Computed values

At the MS2 level, Pb$_2$CdH$_6$ (I4/mmm) shows an atomic volume of 12.4 A^3/atom. According to GGA-PBEsol, Cd2Hg2SeTe3 (R-3m) has an atomic volume of 26.1 A^3/atom. According to HISS, Ir$_4$SiGe (Pmn2$_1$) has an atomic volume of 13.5 A^3/atom. According to GGA-PBEsol, Pd$_3$Si$_4$ (C2/m) (biaxially strained by -1% in the (001) plane) has an atomic volume of 15.3 A^3/atom. According to PET-OMAD-S (machine-learned potential), AuGaClBr$_3$ (P1) has an atomic volume of 34.2 A^3/atom. According to EAM (force field), Ti$_5$Co$_6$Cu (Immm) (-3% uniaxial deformation along [001]) (remark: doubtful: it relaxed to a cell whose proportions differ from the given one's by over 8%) has an atomic volume of 13.7 A^3/atom. At the GGA-PBEsol level, LiLaTi$_2$O$_6$ (R3) shows an atomic volume of 11.2 A^3/atom. According to r2SCAN meta-GGA, Zr$_4$Li (C2/m) has an atomic volume of 21.6 A^3/atom.